DFT results

compound & symmetry & case & method & remark & result \\
\hline
Al(N(CH3)2)Cl adsorbed on Al/Cu-terminated η2-CuAl(001) (axes b < c < a) & - & - & rev-vdW-DF2 & - & net Bader charge on the adsorbate -0.10 e; work function change on adsorption (one adsorbate per 1.23 nm²) 0.29 eV; highest harmonic wavenumber of the adsorbate 3005 cm-1 \\
the gas-phase insertion VOCl3 + SiCl2 → VO(SiCl3)Cl2 & - & - & ωB97M-V//ωB97X-D3(BJ) & this method missed its lab check on activation energies; part of the path wasn't followed, so the barrier may be higher & transition-state enthalpy at 298 K (relative to the separated reactants, singlet path) 1.0 kJ/mol \\
InAlP2 & P-4m2 & As on Al's site, in the growth that favours it most, with chemical potentials relative to the elements of -0.02 eV for As and -1.49 eV for Al & r2SCAN with HSE06 band edges & not checked against measurements & formation energy with Fermi level at valence band top (charge +2) 0.02 eV; formation energy with Fermi level at valence band top (charge +1) 0.64 eV; formation energy with Fermi level at valence band top (charge 0) 1.68 eV; formation energy with Fermi level at valence band top (charge -1) 3.74 eV; formation energy with Fermi level at valence band top (charge -2) 6.12 eV; formation energy with Fermi level in mid gap 1.68 eV \\
zinc-blende Si$_{0.5}$Ge$_{0.5}$ & F$\bar{4}$3m & Hg on the Si site ($\mathrm{Hg_{Si}}$), an ordered alloy, charge -1, spin 1/2, about Cs symmetry, nucleus: Ge with 4 Si at 2.39 to 2.40 Å, 3.82 Å from the atom with the most spin & DFT-HSE06 & sensitive to the k-mesh; the isotropic part lacks core polarization & principal ⁷³Ge hyperfine value (smallest in size) -5.17 MHz; principal ⁷³Ge hyperfine value (middle in size) -5.37 MHz; principal ⁷³Ge hyperfine value (largest in size) -11.0 MHz \\